Simulation summary

Task: estimate the PBE result for a (10-10)-oriented surface of wurtzite ZnTe (11.3-Å-thick slab).
Answer: surface energy γ 0.21 J/m^2
In the lab, ZnTe (F-43m) shows a surface energy of 0.56 J/m² ((110) face, fracture energy, fracture experiments).

Q: What does PBE give for a neutral Mo-on-Zr antisite in ZrMoN2 (P-6m2) (32-atom cell, from the pure elements) (remark: doubtful: it includes the strain energy of another functional's geometry)?
A: The defect formation enthalpy ΔH_f is 2.92 eV.

Task: estimate the HSEsol result for a two-dimensional crystal of BiSbS₃.
Answer: electron affinity 5.04 eV

Task: estimate the HSE06@PBE result for a (11-20)-oriented surface of MgCdZnO₃ (P3m1) (8.4-Å-thick slab).
Answer: calculated min. direct gap 2.617 eV